DFT results

When SiS2F12 in R-3m, No. 166 is calculated with BSE on r2SCAN, the linear dichroism at the S 1s absorption edge is 2.21 Mb and the energy of the first S K-edge peak below the conduction band minimum (BSE) is 7.5 eV.

When SO2 in Aea2 is calculated with BSE on r2SCAN, the linear dichroism at the S 1s absorption edge is 0.87 Mb and the energy of the first S K-edge peak below the conduction band minimum (BSE) is 6.3 eV.